Computed values

At the ωB97X-D3(BJ) level, gaseous LaCp2(SiH3) (name: bis(cyclopentadienyl)(silyl)lanthanum) shows a shortest central atom–ligand distance d(La–C) of 2.737 Å, a longest La–C distance from the central atom to a ligand of 2.785 Å, a distance between La and Si of 2.979 Å, an angle subtended at La by the centres of the cyclopentadienyl rings of 131 deg and a Cnt–La–Si angle (Cnt = cyclopentadienyl centroid) of 100 deg. At the ωB97X-D3(BJ) level, gaseous LaCp2H (name: bis(cyclopentadienyl)hydridolanthanum) shows a shortest central atom–ligand distance d(La–C) of 2.749 Å, a longest La–C distance from the central atom to a ligand of 2.799 Å, a La–H distance (center to ligand) of 2.157 Å, an angle subtended at La by the centres of the cyclopentadienyl rings of 132 deg and a Cnt–La–H angle (Cnt = cyclopentadienyl centroid) of 105 deg.